Computed values

hybrid DFT (HSE06) predicts that a ruthenium-on-zinc substitution (RuZn) in cubic Zn$_{4}$SeS$_{3}$ in P$\bar{4}$3m, cubic (ordered alloy) (remark: less sure for a partly filled d or f shell; the host's gap may be too narrow) has a transition level above valence band (+2/+1) of 0.48 eV, a transition level below conduction band (+2/+1) of 2.56 eV, a transition level above valence band (+1/0) of 1.11 eV, a transition level below conduction band (+1/0) of 1.93 eV, a transition level above valence band (0/-1) of 2.06 eV and a transition level below conduction band (0/-1) of 0.97 eV. hybrid DFT (HSE06) predicts that CH$_{2}$_N defect in free-standing single-layer h-BN (remark: the same atoms are lower as another defect; such sites, shapes and spins missed their lab check) has a net spin moment (charge +1) of 0.0 μB, a net spin moment (charge 0) of 1 μB and a net spin moment (charge -1) of 0.0 μB. hybrid DFT (HSE06) predicts that an In vacancy near the interface of HfO2 on In-terminated InAs(001) (1.0 Å into the InAs from interface 2, the lower cation-terminated (001) face of InAs against HfO2, at a site bonded to 2 As + 2 O) (remark: one site in one model) has a net spin moment (charge state -3) of 0.00 μB and a shortest distance across the vacancy, O-As (charge state -3) of 2.87 Å. DFT (r2SCAN) gives a Zn atom (bonded to 6 O; 3.43 Å from the defect) at an O vacancy holding two H (charge +2; as one H on metal and a hydroxyl; the missing O was bonded to 2 Ga and 2 Zn; nearest metals Ga at 1.7 Å, Ga at 2.3 Å, Zn at 2.4 Å, Zn at 2.5 Å and Ga at 3.5 Å) in amorphous gallium zinc oxide with an atomic Ga:Zn ratio of 2:1 (remark: not checked against measurements; a learned potential made the glass; without the cell's charged background, about 0.2 eV higher per unit of positive charge; with the core hole its sign may differ) an initial-state Zn 1s binding-energy shift (relative to its element's mean in the defect-free film) of 0.21 eV and an initial-state Zn 1s binding-energy shift (relative to the same atom without the defect) of 0.18 eV. hybrid DFT (HSE06) predicts that a cobalt-on-lanthanum substitution (CoLa) in hexagonal lanthanum(III) oxide in P$\bar{3}$m1, trigonal (charge +1, spin 5/2, about C3v symmetry, nucleus: La with 7 O at 2.36 to 2.67 Å, 3.99 Å from the atom with the most spin, mean of 6 alike) has a net spin on the atom (in its Voronoi cell) of 0.004 electrons, a net p spin on the atom (in its PAW sphere) of 0.001 electrons, a net d spin on the atom (in its PAW sphere) of 0.001 electrons and a net f spin on the atom (in its PAW sphere) of 0.001 electrons. DFT (r2SCAN) gives an O atom (bonded to 3 In and 1 Zn; 3.50 Å from the defect) at an O vacancy holding one H (charge +1; as H on metal; the missing O was bonded to 4 In; nearest metals In at 2.1 Å, In at 2.2 Å, In at 2.4 Å, In at 2.8 Å and Zn at 3.7 Å) in amorphous In-Zn oxide (In:Zn = 2:1) (remark: not checked against measurements; a learned potential made the glass; the structure isn't a minimum in HSE06; without the cell's charged background, about 0.2 eV higher per unit of positive charge; with the core hole its sign may differ) an initial-state O 1s binding-energy shift (relative to its element's mean in the defect-free film) of -0.12 eV and an initial-state O 1s binding-energy shift (relative to the same atom without the defect) of 0.06 eV. hybrid DFT (HSE06) gives zinc at an interstitial site (Zn$_{i}$) in zinc-blende cadmium telluride in F$\bar{4}$3m, cubic (remark: a further charge may be stable; a lower state may be missing; this method missed its lab check) a highest stable charge of 2 e and a lowest stable charge of 0.00 e. r2SCAN on r2SCAN+rVV10 geometries predicts that the reaction W-O + H2 → W-H + H-O of one molecule with one W-O bond in WO$_{3}$ with an amorphous structure (one representative site, d(W–O) = 1.83 Å, ∠W–O–W = 112°, attacked W bound to 6 O, leaving O to 2 W) (remark: barely checked against measurements; a learned potential made the glass; its cells are open ones, with large voids; probably about 0.2 eV too low, to judge by coupled cluster on molecules; the search is unsure in glasses with a metal; reducing the cations instead may be far more favourable; the attacked bond doesn't fully break) has a transition-state energy (relative to the free gas and the empty glass) of 1.72 eV and an activation barrier (from the molecule's lowest state beside the bond) of 1.74 eV. r2SCAN ΔSCF on r2SCAN+rVV10 geometries gives a surface O atom (bonded to H and 2 Zn; accepting an H bond from O; 0.1 Å above the adsorbate-free surface's top heavy atom) beside reacted iPrOH (split into C3H7O (on Zn) and H (on O)) on hydroxylated wurtzite ZnO(0001), with 5.6 bridging OH per nm² (coverage 0.92 per nm²) (remark: the slab has an unscreened polarization field; the slab's own field lowers the top's lines by roughly 0.2 eV against the substrate's; other products may be lower) a core-level O 1s binding energy (from the vacuum level of the adsorbate-free surface, calibrated to one measured line) of 534.68 eV, a core-level O 1s binding-energy shift (relative to the substrate's own line) of 1.41 eV and an initial-state part of the O 1s shift (relative to the substrate's own line) of 0.37 eV. DFT (r2SCAN) gives a Zn atom (bonded to 4 O; 2.84 Å from the defect) at interstitial H (charge -1; as H on metal; nearest metals Zn at 1.6 Å, In at 2.0 Å, In at 2.7 Å, Zn at 2.7 Å and Zn at 2.8 Å) in amorphous In-Zn oxide (In:Zn = 1:1) (remark: not checked against measurements; a learned potential made the glass; usually not the lowest form at this charge; includes a lasting rearrangement of the glass; without the cell's charged background, about 0.2 eV higher per unit of positive charge; with the core hole its sign may differ) an initial-state Zn 1s binding-energy shift (relative to its element's mean in the defect-free film) of 0.06 eV and an initial-state Zn 1s binding-energy shift (relative to the same atom without the defect) of -0.04 eV. DFT-PBEsol gives a lone Ni atom adsorbed on Cu(111) with both in-plane lattice constants expanded by 3% (remark: the same calculation in r2SCAN+rVV10 missed its lab check on metal adatoms) an adsorption energy from the free atom (negative if bound) of -3.582 eV. PBE0-D3(BJ) on r2SCAN+rVV10 geometries predicts that the reaction Hf-O + HBr → Hf-Br + H-O of one molecule with one Hf-O bond in Hf$_{2}$Si$_{2}$O$_{5}$N$_{2}$ with an amorphous structure (cleavage of one typical 2.27 Å bond between the attacked Hf (bonded to 5 O, 2 N) and O (bonded to 3 Hf, at 101° and 106° to the cleaved bond)) (remark: the same calculation in r2SCAN+rVV10 missed its lab check on reaction energies; a learned potential made the glass; other bonds change too; the search is unsure in glasses with a metal; the molecule falls apart with no barrier; the attacked bond doesn't fully break) has a reaction energy (from the free gas and the empty glass, negative if favourable) of 1.80 eV.